{"compound": "ordered Si₀.₅Ge₂.₅P₄", "space_group": "Cc", "method": "DFT-PBE", "remark": "doubtful: the gap is so narrow that the bands may be inverted", "hole mass (harmonic mean over directions) [m_e]": 0.533}
{"compound": "Sn2GeS6", "system": "sheet, on the lattice of Sn2GeSe6", "method": "DFT (LDA)", "electron affinity [eV]": 5.8}
{"compound": "double perovskite TaScBa₂O₆", "system": "P4/mmm chemical order, 100% hetero-pairs", "method": "DFT-PBE", "remark": "doubtful: it includes the strain energy of another functional's geometry", "energy of formation [eV per atom]": -3.2}
{"compound": "HfSSe", "system": "2D sheet", "method": "HSE06@PBE", "calculated smallest direct gap [eV]": 2.592}
{"compound": "IrTaBa₂O₆", "space_group": "P4/mmm", "method": "MACE-MPA-0 (machine-learned potential)", "remark": "without LO-TO splitting", "top optical phonon [cm⁻¹]": 639}
{"compound": "cubic Ag₂O", "method": "RPBE", "bulk modulus [GPa]": 57}
{"compound": "ferroelectric orthorhombic ZrO₂", "method": "DFT (r2SCAN)", "hole mass (harmonic mean over directions) [m_e]": 1.930}
{"compound": "PbInSi", "space_group": "P6₃/mmc", "method": "DFT (r2SCAN)", "volume [Å³ per atom]": 25}